{"formula": "Cs2HfO3", "sg": "Cmcm", "xc": "r²SCAN+rVV10", "crystal density [g cm⁻³]": 6.46, "energy above the lowest-energy combination of other phases [meV atom⁻¹]": -81, "atomization energy per atom [eV per atom]": 5.56}
{"formula": "BrH₂Se₂Y", "sg": "P2₁/m", "xc": "r2SCAN", "crystal density [g cm⁻³]": 4.10, "energy above the lowest-energy combination of other phases [meV atom⁻¹]": 29, "atomization energy per atom [eV per atom]": 3.60}